Computed values

At the PBE+D3(BJ) level, MgGeN2 (P3m1) (+0.5% biaxial strain in the (0001) plane) shows a volume of 12.1 Å³/atom.